Computed values

Q: What does r2SCAN meta-GGA give for Be3GePN5 [#81]?
A: The theoretical bandgap energy is 4.19 eV.

Q: What does r2SCAN meta-GGA give for LuNi4Sn [F-43m]?
A: The shear modulus G is 59 GPa and the tensile modulus is 157 GPa.

Q: What does r2SCAN meta-GGA give for MgSc2O4 [#160]?
A: The energy gain upon hole self-trapping is 0.77 eV and the ε_STH − ε_VBM is 2.08 eV.

Task: estimate the r2SCAN meta-GGA result for Sr2LaV2O7 [#63].
Answer: atomic volume 12.6 A^3/atom